Calculated properties

crystal & space group & method & c-axis hole mass m_h,c [m_e] \\
\hline
tetragonal Rb₂KZrOF₅ & I4mm, tetragonal & r2SCAN & 1.4 \\